AuCu3, (111) film, about 11 Å thick by PW91 → density of states within about 0.2 eV of the Fermi level 0.365 states/eV per atom
NiAs-type vanadium phosphide, (10-10) facet, 8.0 Å thick by DFT (PBEsol) → density of states within about 0.2 eV of the Fermi level 0.894 states/eV per atom
AlWN2 [P3m1], (11-20) facet, 8.9 Å thick by DFT (PBEsol) → density of states within about 0.2 eV of the Fermi level 0.282 states/eV per atom
NbTaN2 [Imm2], (100) facet, 7.3 Å thick by DFT (PBE) → density of states within about 0.2 eV of the Fermi level 0.496 states/eV per atom
TiWC2 [R-3m], (11-20) facet, 6.1 Å thick by DFT (PBEsol) → density of states within about 0.2 eV of the Fermi level 0.438 states/eV per atom
Al2Ti [Cmmm], (010) facet, 6.0 Å thick by DFT-LDA → density of states within about 0.2 eV of the Fermi level 0.433 states/eV per atom
AuPd [P2/m], (001) facet, 11.5 Å thick by DFT (PBEsol) (remark: doubtful) → density of states within about 0.2 eV of the Fermi level 0.802 states/eV per atom
WTa [Cmme] by DFT (PBEsol) → density of states within about 0.2 eV of the Fermi level 0.694 states/eV per atom, mean Fermi velocity 5.962 10⁵ m/s